compound  space group  case  theory  remark  result
CaAg2Ge2 (100)  I4/mmm  slab thickness = 4.3 Å  GGA-PBEsol  doubtful  N(E) within ~0.2 eV of EF 0.622 states/eV per atom
Co2PtCu2 (110)  Immm  slab thickness = 6.3 Å  GGA-PBEsol  -  N(E) within ~0.2 eV of EF 1.017 states/eV per atom; spin polarisation in the vicinity of the Fermi level -62.31 %; maximum local spin moment 1.764 μ_B
BaZn2AlSn (100)  I4mm  slab thickness = 11.5 Å  GGA-PBEsol  -  N(E) within ~0.2 eV of EF 0.359 states/eV per atom
Sr2Ca2Mg (100)  I4/mmm  slab thickness = 6.2 Å  r²SCAN  -  N(E) within ~0.2 eV of EF 1.252 states/eV per atom
LaRhAl2  Cmcm  -  v2-sregTM  -  N(E) within ~0.2 eV of EF 0.594 states/eV per atom
In3NSb2  I-4m2  -  r²SCAN  -  N(E) within ~0.2 eV of EF 0.205 states/eV per atom
SrNi2Ga2  Fddd  -  HSE06  -  N(E) within ~0.2 eV of EF 0.433 states/eV per atom
TiAs2-type HfSb2 (010)  -  slab thickness = 11.2 Å  HISS  doubtful  N(E) within ~0.2 eV of EF 0.267 states/eV per atom